DFT results

Q: What does r²SCAN give for Zr2NiRh (space group Amm2) (remark: metallic, and in good metals electrons carry most of the heat)?
A: The Pugh ratio (K/G) is 4.38, the longitudinal wave speed cL is 5.01 km s⁻¹, the transverse speed of sound is 2.09 km s⁻¹, the Debye-averaged speed of sound is 2.37 km s⁻¹, the Debye temperature is 272 K and the minimum lattice thermal conductivity is 0.76 W m⁻¹ K⁻¹.

Task: estimate the r²SCAN result for CaNb2Rh3 (space group P4/mmm) (remark: metallic, and in good metals electrons carry most of the heat).
Answer: Pugh ratio (K/G) 4.69, longitudinal wave speed cL 3.92 km s⁻¹, transverse speed of sound 1.60 km s⁻¹, Debye-averaged speed of sound 1.81 km s⁻¹, Debye temperature 207 K and minimum lattice thermal conductivity 0.59 W m⁻¹ K⁻¹